- Nb2In5 (P4/mbm): r2SCAN bulk elastic modulus 100 GPa